When bulk solid BCl3 (molecular crystal, space group P63/m, Z = 2 in the primitive cell) is calculated with rev-vdW-DF2, the crystal density is 1.916 g cm⁻³, the lattice constant a is 6.043 Å, the lattice constant c is 6.423 Å and the lowest zone-centre optical phonon wavenumber is 41 cm-1.
We ran r2SCAN+rVV10 on monoclinic (P21/c) Hf0.5Zr0.5O2 with Ti on 18.8% of the cation sites (stress-free, one quasi-random Hf13Zr13Ti6O64 cell) and found that its calculated density is 7.410 g cm⁻³ and its effective polar phonon frequency is 336 cm-1.
We ran DFT (PBEsol) on randomly placed O atoms on C sites in TiC (space group Fm-3m) (12.0 per 100 lattice sites, or 24% of the C sites) and found that its theoretical density is 5.12 g cm⁻³ and its relative volume difference from the pristine crystal with the same number of sites (uncertain by 0.5 percentage points or more) is -0.5 %.
When amorphous Ir80Si20 (melt-quenched) is calculated with DFT (PBEsol) (remark: a learned potential made the glass), the mass per unit volume is 18.6 g cm⁻³.